Within TASK, a near-interface oxygen interstitial in a-HfO<sub>2</sub>/ML-WS<sub>2</sub> (0.1 Å into the monolayer WS2 from interface 1, bonded to 1 S at charge 0, bonded to 1 H + 1 Hf at charge -2) (remark: one site in one model; the defect moves or rebonds away from this site; the same calculation in HSE06 missed its lab check) is found to have a transition level above valence band of monolayer WS2 (0/-2) of 1.05 eV.